Calculated properties

TbNi4Cd (F-43m) by r2SCAN => modulus of rigidity 67.4 GPa, elastic modulus 175 GPa, ν 0.30, crystal density 9.94 g/cm³, B 146 GPa, A^U 0.11